First-principles data

BaAg2HfSe4 (I222), (001) surface, 12.8 Å film
functional: SCAN
remark: doubtful: it includes the strain energy of another functional's geometry
specific surface energy: 0.27 J m-2

BaPdO3(110) (C2/m, no. 12), 9.7 Å thin film
functional: CHGNet 0.3.0 (machine-learned potential)
specific surface energy: 0.35 J m-2

hcp Ca(0001), 16.0 Å thin film
functional: PET-OMAD-S (machine-learned potential)
specific surface energy: 0.40 J m-2

B3PAsSb(010) (Cm, no. 8), 8.5 Å thin film
functional: DFT-PBEsol
specific surface energy: 1.55 J m-2

Y2Pt4InAl(10-10) (P-3m1, no. 164), 11.5 Å thin film
functional: DFT-r2SCAN
specific surface energy: 1.73 J m-2

Mg2Zn3Ga4(110) (Fmmm, no. 69), 4.4 Å thin film
functional: PET-OMAD-S (machine-learned potential)
remark: doubtful: the cells may differ in a second way, such as a distortion that only some of them made, so their differences needn't come from the stated change
specific surface energy: 0.71 J m-2

V2MoMn(110) (F-43m, no. 216), 8.3 Å thin film
functional: DFT-PBEsol
specific surface energy: 3.15 J m-2

AuSb (R-3m), (11-20) surface, 6.1 Å film
functional: DFT-HSE06
remark: doubtful: it includes the strain energy of another functional's geometry
specific surface energy: 0.65 J m-2

La4GeSb (P21/m), (100) surface, 12.2 Å film
functional: DFT-PBEsol
specific surface energy: 1.06 J m-2

Ru2IrSi3(110) (P4/mmm, no. 123), 10.4 Å thin film
functional: DFT (LDA)
remark: doubtful: it includes the strain energy of another functional's geometry
specific surface energy: 1.26 J m-2

AgCuNiSn(010) (P21/m, no. 11), 6.5 Å thin film
functional: DFT-PBEsol
specific surface energy: 1.14 J m-2

Sc2HfIn3(101) (P4/mmm, no. 123), 12.2 Å thin film
functional: rev-vdW-DF2
remark: doubtful: it includes the strain energy of another functional's geometry
specific surface energy: 1.43 J m-2

Mg2YIn3(100) (Cmmm, no. 65), 4.5 Å thin film
functional: PET-OMAD-S (machine-learned potential)
specific surface energy: 0.79 J m-2

Ag6Al (R-3), (0001) surface, 7.0 Å film
functional: DFT-r2SCAN
specific surface energy: 0.93 J m-2

CaRh2GaSi(100) (P4/nmm, no. 129), 4.1 Å thin film
functional: DFT-PBEsol
specific surface energy: 1.48 J m-2

InAlAsSb(110) (Pmn21, no. 31), 15.0 Å thin film
functional: DFT-HSE06
specific surface energy: 0.50 J m-2